CaRhF5 [C2/c] by r²SCAN + SOC (remark: The undoped crystal's own electrons and holes change the coefficient by 10 μV/K or more up to 10¹⁹ per cm³ at 900 K, and the second set's often at heavier doping and lower temperature too. Those values, of which some even have their sign reversed, hang on the gap, and on giving electrons and holes the same relaxation time. r2SCAN usually makes a gap too narrow. HSE06 gives these bands a gap of 3.11 eV; The holes are so heavy that they may hop rather than move in bands, which the calculation assumes) => σ/τ (undoped, best-conducting axis, 600 K) 0.00036 ×10¹⁸ per Ω m s, σ/τ (undoped, best-conducting axis, 900 K) 0.033 ×10¹⁸ per Ω m s, undoped σ/τ along the second-best conducting axis at 600 K 1.5e-05 ×10¹⁸ per Ω m s, undoped σ/τ along the second-best conducting axis at 900 K 0.0011 ×10¹⁸ per Ω m s, undoped electrical conductivity normalised by relaxation time τ (third principal axis, 600 K) 6.8e-06 ×10¹⁸ per Ω m s, undoped electrical conductivity normalised by relaxation time τ (third principal axis, 900 K) 0.00052 ×10¹⁸ per Ω m s
BiZnO3 [R3] by r²SCAN + SOC (remark: The undoped crystal's own electrons and holes change the coefficient by 10 μV/K or more up to 10¹⁸ per cm³ at 600 K and up to 10¹⁹ at 900 K, and the second set's often at heavier doping and lower temperature too. Those values, of which some even have their sign reversed, hang on the gap, and on giving electrons and holes the same relaxation time. r2SCAN usually makes a gap too narrow. HSE06 gives these bands a gap of 1.46 eV) => undoped electrical conductivity over relaxation time along the a axis at 600 K 0.0036 ×10¹⁸ per Ω m s, undoped electrical conductivity over relaxation time along the a axis at 900 K 0.079 ×10¹⁸ per Ω m s, intrinsic c-axis conductivity per unit relaxation time (σc/τ) at T = 600 K 0.0054 ×10¹⁸ per Ω m s, intrinsic c-axis conductivity per unit relaxation time (σc/τ) at T = 900 K 0.13 ×10¹⁸ per Ω m s
CuInGeSe4 [I-4] by HSE06 + SOC => undoped electrical conductivity over relaxation time at 900 K 0.00017 ×10¹⁸ per Ω m s
ordered BaTe0.5Se0.5 [Pmmn] by r²SCAN + SOC => undoped electrical conductivity over relaxation time at 900 K 0.00012 ×10¹⁸ per Ω m s
C4H6ClCuN10 [P2/c] by r²SCAN + SOC (remark: The undoped crystal's own electrons and holes change the coefficient by 10 μV/K or more up to 10¹⁸ per cm³ at 300 K, up to 10²⁰ at 600 K and up to 10²⁰ at 900 K, and the second set's often at heavier doping and lower temperature too. Those values hang on the gap, and on giving electrons and holes the same relaxation time. r2SCAN usually makes a gap too narrow. HSE06 gives these bands a gap of 1.34 eV; The holes are so heavy that they may hop rather than move in bands, which the calculation assumes) => undoped electrical conductivity normalised by relaxation time τ (third principal axis, 300 K) 5e-05 ×10¹⁸ per Ω m s, undoped electrical conductivity normalised by relaxation time τ (third principal axis, 600 K) 0.0047 ×10¹⁸ per Ω m s, undoped electrical conductivity normalised by relaxation time τ (third principal axis, 900 K) 0.023 ×10¹⁸ per Ω m s
Ag2HgGeSe3S [Cm] by r²SCAN + SOC (remark: The undoped crystal's own electrons and holes change the coefficient by 10 μV/K or more up to 10¹⁹ per cm³ at 600 K and up to 10²⁰ at 900 K, and the second set's often at heavier doping and lower temperature too. Those values, of which some even have their sign reversed, hang on the gap, and on giving electrons and holes the same relaxation time. r2SCAN usually makes a gap too narrow. HSE06 gives these bands a gap of 0.82 eV) => undoped electrical conductivity over relaxation time at room temperature 0.0029 ×10¹⁸ per Ω m s, undoped electrical conductivity over relaxation time at 600 K 0.19 ×10¹⁸ per Ω m s, undoped electrical conductivity over relaxation time at 900 K 0.93 ×10¹⁸ per Ω m s
ordered Hg0.5Cd0.5Te [P-4m2] by HSE06 + SOC => undoped electrical conductivity over relaxation time along the a axis at room temperature 0.00020 ×10¹⁸ per Ω m s, undoped electrical conductivity over relaxation time along the a axis at 600 K 0.039 ×10¹⁸ per Ω m s, undoped electrical conductivity over relaxation time along the a axis at 900 K 0.27 ×10¹⁸ per Ω m s, intrinsic c-axis conductivity per unit relaxation time (σc/τ) at room temperature 0.00019 ×10¹⁸ per Ω m s, intrinsic c-axis conductivity per unit relaxation time (σc/τ) at T = 600 K 0.037 ×10¹⁸ per Ω m s, intrinsic c-axis conductivity per unit relaxation time (σc/τ) at T = 900 K 0.26 ×10¹⁸ per Ω m s
CdP4 [P2_1/c] by r²SCAN + SOC (remark: The undoped crystal's own electrons and holes change the coefficient by 10 μV/K or more up to 10¹⁹ per cm³ at 900 K, and the second set's often at heavier doping and lower temperature too. Those values hang on the gap, and on giving electrons and holes the same relaxation time. r2SCAN usually makes a gap too narrow. HSE06 gives these bands a gap of 1.03 eV) => undoped electrical conductivity over relaxation time at room temperature 1e-05 ×10¹⁸ per Ω m s, undoped electrical conductivity over relaxation time at 600 K 0.012 ×10¹⁸ per Ω m s, undoped electrical conductivity over relaxation time at 900 K 0.17 ×10¹⁸ per Ω m s
hexagonal ZnIn2S4 [P-3m1] by HSE06 + SOC => undoped electrical conductivity over relaxation time along the a axis at 600 K 0.00072 ×10¹⁸ per Ω m s, undoped electrical conductivity over relaxation time along the a axis at 900 K 0.028 ×10¹⁸ per Ω m s
CaSn2O3 [Pnma] by r²SCAN + SOC => undoped electrical conductivity over relaxation time at 900 K 0.00022 ×10¹⁸ per Ω m s
Hg3ZnS4 [P-43m] by HSE06 + SOC => undoped electrical conductivity over relaxation time at 600 K 0.00028 ×10¹⁸ per Ω m s, undoped electrical conductivity over relaxation time at 900 K 0.014 ×10¹⁸ per Ω m s
AuN2Te [P-1] by HSE06 + SOC => undoped electrical conductivity over relaxation time at 600 K 0.00028 ×10¹⁸ per Ω m s, undoped electrical conductivity over relaxation time at 900 K 0.016 ×10¹⁸ per Ω m s
InGaS2 [I4/mcm] by r²SCAN + SOC (remark: The undoped crystal's own electrons and holes change the coefficient by 10 μV/K or more up to 10²⁰ per cm³ at 300 K, up to 10²⁰ at 600 K and up to 10²⁰ at 900 K, and the second set's often at heavier doping and lower temperature too. Those values, of which some even have their sign reversed, hang on the overlap, and on giving electrons and holes the same relaxation time. r2SCAN can close a real gap. HSE06 gives these bands no gap) => undoped electrical conductivity over relaxation time at room temperature 9.8 ×10¹⁸ per Ω m s, undoped electrical conductivity over relaxation time at 600 K 13 ×10¹⁸ per Ω m s, undoped electrical conductivity over relaxation time at 900 K 18 ×10¹⁸ per Ω m s
CaBe2As2 [P-3m1] by r²SCAN + SOC (remark: The undoped crystal's own electrons and holes change the coefficient by 10 μV/K or more up to 10¹⁸ per cm³ at 900 K, and the second set's often at heavier doping and lower temperature too. Those values hang on the gap, and on giving electrons and holes the same relaxation time. r2SCAN usually makes a gap too narrow. HSE06 gives these bands a gap of 1.14 eV) => undoped electrical conductivity over relaxation time along the a axis at 600 K 0.0026 ×10¹⁸ per Ω m s, undoped electrical conductivity over relaxation time along the a axis at 900 K 0.077 ×10¹⁸ per Ω m s, intrinsic c-axis conductivity per unit relaxation time (σc/τ) at T = 600 K 0.00075 ×10¹⁸ per Ω m s, intrinsic c-axis conductivity per unit relaxation time (σc/τ) at T = 900 K 0.023 ×10¹⁸ per Ω m s
SiTe2 [I-42d] by r²SCAN + SOC (remark: The undoped crystal's own electrons and holes change the coefficient by 10 μV/K or more up to 10¹⁸ per cm³ at 900 K, and the second set's often at heavier doping and lower temperature too. Those values hang on the gap, and on giving electrons and holes the same relaxation time. r2SCAN usually makes a gap too narrow. HSE06 gives these bands a gap of 1.35 eV) => undoped electrical conductivity over relaxation time at 600 K 0.00019 ×10¹⁸ per Ω m s, undoped electrical conductivity over relaxation time at 900 K 0.010 ×10¹⁸ per Ω m s
Zn2SnTe4 [P-42m] by r²SCAN + SOC (remark: The undoped crystal's own electrons and holes change the coefficient by 10 μV/K or more up to 10¹⁹ per cm³ at 300 K, up to 10²⁰ at 600 K and up to 10²⁰ at 900 K, and the second set's often at heavier doping and lower temperature too. Those values, of which some even have their sign reversed, hang on the gap, and on giving electrons and holes the same relaxation time. r2SCAN usually makes a gap too narrow. HSE06 gives these bands a gap of 0.19 eV) => undoped electrical conductivity over relaxation time along the a axis at room temperature 0.56 ×10¹⁸ per Ω m s, undoped electrical conductivity over relaxation time along the a axis at 600 K 2.4 ×10¹⁸ per Ω m s, undoped electrical conductivity over relaxation time along the a axis at 900 K 5.1 ×10¹⁸ per Ω m s, intrinsic c-axis conductivity per unit relaxation time (σc/τ) at room temperature 0.65 ×10¹⁸ per Ω m s, intrinsic c-axis conductivity per unit relaxation time (σc/τ) at T = 600 K 2.3 ×10¹⁸ per Ω m s, intrinsic c-axis conductivity per unit relaxation time (σc/τ) at T = 900 K 4.6 ×10¹⁸ per Ω m s